Computed values

We ran r2SCAN on Te at the fcc Ag Σ9 (221)[1-10] symmetric tilt GB (substitutional at an Ag site 3.9 Å from the GB plane, one solute per 0.76 nm²) (remark: this method missed its lab check) and found that its solute binding energy relative to a substitutional site in bulk Ag, negative if bound is 0.05 eV.